Calculated properties

non-crystalline InGaZnO4 formed by cooling at 270 kelvin per picosecond, O atom (neighbours In at 2.09 Å (which has 6 O), In at 2.10 Å (5 O), In at 2.30 Å (6 O)), quenched structure 8 without defects, reorganized into a lower-energy form, spectrum broadened by 1 eV, energy scale aligned using the measured ZnO peak by r2SCAN with a full core hole (remark: not checked against measurements; a learned potential made the glass) → maximum cross-section σ_max of the 1st of 3 O K-edge absorption peaks 0.98 Mb, O K-edge absorption cross section at the 2nd of 3 peaks 0.80 Mb, σ_abs at the 3rd of 3 O K-edge peaks 0.44 Mb